According to optB88-vdW on rev-vdW-DF2 geometries, an ordered monolayer of the thiol C6H5F9S (R-SH → RS* + ½ H2, R = 1H,1H,2H,2H-perfluorohexyl) on bare Cu(111) surface (2.6 molecules per square nanometre, with 1 in the computational cell) (remark: not checked against measurements; noisy by about 0.05 eV) has a work function of the uncoated surface of 5.09 eV.
According to r2SCAN+rVV10 on rev-vdW-DF2 geometries, an ordered monolayer of the thiol C11H24S (R-SH → RS* + ½ H2, R = undecyl) on bare Au(111) surface (3.92 molecules per square nanometre, with 2 in the computational cell) (remark: not checked against measurements; without the herringbone reconstruction) has a work function of the uncoated surface of 5.30 eV.
According to optB88-vdW on rev-vdW-DF2 geometries, an ordered monolayer of the thiol C2H6S (R-SH → RS* + ½ H2, R = ethyl) on bare Mo(110) surface (3.58 molecules per square nanometre, with 1 in the computational cell) (remark: not checked against measurements; noisy by about 0.05 eV) has a work function of the uncoated surface of 4.86 eV.
According to optB88-vdW on rev-vdW-DF2 geometries, an ordered monolayer of the carboxylic acid C7H6O2 (R-COOH → RCOO* + ½ H2, R = phenyl) on bare W(110) surface (3.54 molecules per square nanometre, with 1 in the computational cell) (remark: not checked against measurements; noisy by about 0.05 eV) has a work function of the uncoated surface of 5.06 eV.